Computed values

Task: estimate the DFT-HSE06 result for a (100) film of NiAgZn4 (about 13 Å thick ({001} on the underlying tetragonal axes), with Cu for the outermost Zn).
Answer: vacuum work function 4.37 eV

Task: estimate the DFT-HSE06 result for the (10-10) surface of LaRhSn in P-62m (12.8 Å film).
Answer: vacuum work function 2.67 eV

Task: estimate the r2SCAN+rVV10 result for a (11-20)-oriented surface of Ge1 Mo1 O2 in R-3m, no. 166 (d_slab = 8.4 Å).
Answer: vacuum work function 3.76 eV

Task: estimate the DFT (LDA) result for a (001)-oriented surface of Cr3 V1 in Cmcm, no. 63 (d_slab = 8.1 Å).
Answer: vacuum work function 5.01 eV

Task: estimate the v2-sregTM result for a (10-10)-oriented surface of As1 S2 Sc3 in P-3m1, no. 164 (d_slab = 12.9 Å).
Answer: vacuum work function 3.71 eV

Q: What does DFT-PBEsol give for a (0001)-oriented surface of Cu2 Ni1 in P-3m1, no. 164 (d_slab = 18.4 Å)?
A: The vacuum work function is 5.04 eV.

Q: What does DFT-r2SCAN give for the (010) surface of HfNb2Sn in P21/m (3.6 Å film)?
A: The vacuum work function is 3.63 eV.

Q: What does BEEF-vdW give for a (001) film of Mg4Y3Cu2 (about 8 Å thick (on the ordered crystal's own axes))?
A: The vacuum work function is 3.35 eV.

Task: estimate the PBEsol+SOC result for the (101) surface of U2Cu4As5 in I4/mmm (3.9 Å film) (remark: doubtful).
Answer: vacuum work function 4.71 eV

Task: estimate the DFT-PBEsol result for the (0001) surface of UPt3 in P63/mmc (5.0 Å film).
Answer: vacuum work function 4.58 eV

Q: What does DFT-r2SCAN give for Sb substituting for S (next to 1 Cr and 2 In) in a sheet of InCrS3 (1 in 12) (remark: doubtful)?
A: The vacuum work function is 5.80 eV.

Q: What does DFT-HSE06 give for the (10-10) surface of CoCuSn6 in R-3 (5.3 Å film)?
A: The vacuum work function is 4.63 eV.

Task: estimate the DFT-r2SCAN result for a (001)-oriented surface of Al1 Fe1 in Imma, no. 74 (d_slab = 12.2 Å).
Answer: vacuum work function 4.44 eV

Q: What does DFT-PBEsol give for a thin film exposing the (101) face of Ca4 Sr3 (approx. thickness: 9 Å, orientation: {710} (parent cubic basis), substitution: Y for outermost Ca)?
A: The vacuum work function is 2.72 eV.

Task: estimate the DFT-PBEsol result for the (0001) surface of Rh2Pd in P-3m1 (13.2 Å film).
Answer: vacuum work function 5.41 eV

Task: estimate the DFT-r2SCAN result for Cl substituting for Te (3-fold site) in a sheet of As2Te3 (4.76% Cl) (remark: doubtful).
Answer: vacuum work function 4.37 eV

Task: estimate the DFT-r2SCAN result for a (0001)-oriented surface of Au3 Cu3 Ga1 in P63/m, no. 176 (d_slab = 11.2 Å).
Answer: vacuum work function 5.03 eV

Q: What does DFT-HSE06 give for a (100)-oriented surface of In1 Ni2 Pu2 in P4/mbm, no. 127 (d_slab = 7.1 Å) (remark: not the ground state)?
A: The vacuum work function is 2.93 eV.

Q: What does rVV10 give for a (110)-oriented surface of C1 N3 Zr4 in P4/mmm, no. 123 (d_slab = 6.9 Å)?
A: The vacuum work function is 2.69 eV.

Task: estimate the DFT-PBEsol result for the (010) surface of Sc4FeGa in C2/c (11.5 Å film).
Answer: vacuum work function 3.39 eV

Q: What does DFT-PBEsol give for the (110) surface of TaPt4 in I4/m (13.3 Å film)?
A: The vacuum work function is 5.08 eV.

Task: estimate the DFT (LDA) result for a (110)-oriented surface of Hf2 Mo1 Pd1 in P4/mmm, no. 123 (d_slab = 9.3 Å).
Answer: vacuum work function 4.51 eV

Task: estimate the DFT-HSE06 result for a (001)-oriented surface of Ba4 In1 O1 in I41/a, no. 88 (d_slab = 18.0 Å).
Answer: vacuum work function 2.04 eV

Task: estimate the DFT-r2SCAN result for a thin film exposing the (001) face of Ge1 Ti1 (approx. thickness 9 Å, Si instead of the outermost Ti).
Answer: vacuum work function 4.76 eV